crystal & space group & system & theory & remark & result \\
\hline
Ca$_{2}$NiAgC & P4/mmm, No. 123 & - & optPBE-vdW & - & density of states within about 0.4 eV of the Fermi level 0.398 states/eV per atom \\
TiMn$_{2}$S$_{6}$ & P$\bar{3}$m1, No. 164 & - & rVV10 & doubtful: the moment doesn't fit the electron count, so bands are partly filled on this k-mesh & density of states within about 0.4 eV of the Fermi level 0.353 states/eV per atom; spin polarisation near the Fermi level -29.50 %; largest spin moment on one atom 2.847 μB \\
WAlO$_{4}$ & Cmmm, No. 65 & B-for-O substitution (next to 1 Al and 2 W), 6.25% B & DFT-PBEsol & - & density of states within about 0.4 eV of the Fermi level 0.137 states/eV per atom \\
La$_{3}$Pd$_{3}$PtGa$_{4}$ & Imm2, No. 44 & - & DFT-HSE06 & - & density of states within about 0.4 eV of the Fermi level 0.588 states/eV per atom; energy of mixing from La3Pd4Ga4 and La3Pt4Ga4 in the Immm structure 7.255 meV/atom \\
güggenite (MgCu$_{2}$O$_{3}$) & - & Bi-for-Mg substitution, 1 in 8 & DFT-HSE06 & doubtful: the cell isn't fully relaxed & density of states within about 0.4 eV of the Fermi level 0.172 states/eV per atom \\
Co$_{7}$Al & Fm$\bar{3}$m, No. 225 & neutral Al-on-Co antisite (next to 12 Co), 32-atom cell & DFT-HSE06 & doubtful: the cells may be in different spin or electronic states, so their differences needn't come from the stated change & density of states within about 0.4 eV of the Fermi level 0.265 states/eV per atom; spin polarisation near the Fermi level -11.41 %; net spin moment of the cell 43.15 μB; largest spin moment on one atom 1.757 μB \\
CaRu$_{2}$BSnSi & P4mm, No. 99 & - & rSCAN & - & density of states within about 0.4 eV of the Fermi level 0.277 states/eV per atom \\
Ga$_{3}$Al$_{3}$NAs$_{5}$ & Pm, No. 6 & neutral Ga vacancy defect (site 3 of 3), 24-atom cell & DFT-r2SCAN & - & density of states within about 0.4 eV of the Fermi level 0.312 states/eV per atom \\
CoCuIn & Cmcm, No. 63 & Pt-for-Co substitution, 1 in 8 & DFT-HSE06 & - & density of states within about 0.4 eV of the Fermi level 0.278 states/eV per atom; spin polarisation near the Fermi level -1.20 %; net spin moment of the cell 1.966 μB; largest spin moment on one atom 1.994 μB \\
V$_{3}$WMn$_{4}$ & Pmmm, No. 47 & Re-for-Mn substitution (next to 6 Mn, 6 V and 2 W), 1 in 16 & DFT-HSE06 & - & density of states within about 0.4 eV of the Fermi level 0.364 states/eV per atom \\
URhGa & P-62m & Pb substituting for Ga, 11.1% Pb & DFT-HSE06 & - & density of states within about 0.4 eV of the Fermi level 0.476 states/eV per atom; spin polarisation near the Fermi level 2.59 %; net spin moment of the cell 20.19 μB; largest spin moment on one atom 2.008 μB \\
Lu$_{2}$FeS$_{4}$ & Fd$\bar{3}$m, No. 227 & Al-for-Fe substitution, 1 in 4 & WC & - & density of states within about 0.4 eV of the Fermi level 0.399 states/eV per atom; spin polarisation near the Fermi level -92.12 %; net spin moment of the cell 11.19 μB; largest spin moment on one atom 3.197 μB \\
ScRh2Ni & P4/mmm & Ir substituting for Rh, 1 in 16 & DFT (LDA) & - & density of states within about 0.4 eV of the Fermi level 1.088 states/eV per atom \\
Ru6NiCu2Al5 & P4mm & Fe substituting for Ru (site 3 of 6), 16.7% Fe & DFT-r2SCAN & doubtful: the cells may be in different spin or electronic states, so their differences needn't come from the stated change & density of states within about 0.4 eV of the Fermi level 0.706 states/eV per atom; net spin moment of the cell 5.157 μB \\
Au$_{3}$InSbBi & P2$_{1}$/m, No. 11 & neutral Sb vacancy defect, 24-atom cell & DFT-PBEsol & - & density of states within about 0.4 eV of the Fermi level 0.431 states/eV per atom \\
Nb$_{14}$ZnSn & P4/mmm, No. 123 & Zr-for-Nb substitution (site 1 of 5), 1 in 28 & HSE12s & - & density of states within about 0.4 eV of the Fermi level 0.896 states/eV per atom \\
WCrFeAl & F-43m & Si substituting for Al, 1 in 8 & DFT-r2SCAN & doubtful: the cells may be in different spin or electronic states, so their differences needn't come from the stated change & density of states within about 0.4 eV of the Fermi level 0.705 states/eV per atom; spin polarisation near the Fermi level -67.33 %; largest spin moment on one atom 1.337 μB \\
Nb2W5Mo5 & C2/m & - & DFT-PBEsol & - & density of states within about 0.4 eV of the Fermi level 0.469 states/eV per atom; shear modulus (Hill average) 129.1 GPa; Young's modulus (Hill average) 336.0 GPa; Poisson's ratio (Hill average) 0.301 \\
Rh$_{2}$ZnGe & P4/mmm, No. 123 & Co-for-Rh substitution, 1 in 16 & DFT-r2SCAN & - & density of states within about 0.4 eV of the Fermi level 0.408 states/eV per atom \\
YNbSn & P4/nmm, No. 129 & neutral Sn vacancy defect, 24-atom cell & DFT-HSE06 & - & density of states within about 0.4 eV of the Fermi level 0.753 states/eV per atom \\
Y$_{6}$ZnTe$_{3}$S$_{2}$ & C2/m, No. 12 & P-for-S substitution, 1 in 6 & r2SCAN+SOC & - & density of states within about 0.4 eV of the Fermi level 0.381 states/eV per atom \\
La$_{8}$Bi$_{4}$SbTe$_{3}$ & R$\bar{3}$m, No. 166 & neutral Te vacancy defect, 32-atom cell & DFT-r2SCAN & - & density of states within about 0.4 eV of the Fermi level 0.485 states/eV per atom \\
Pd$_{2}$CuSn & P4/mmm, No. 123 & - & DFT-r2SCAN & - & density of states within about 0.4 eV of the Fermi level 0.398 states/eV per atom \\
Pt$_{2}$BiSb & P$\bar{6}$m2, No. 187 & neutral interstitial O, 32-atom cell & MS-PBEl & - & density of states within about 0.4 eV of the Fermi level 0.478 states/eV per atom \\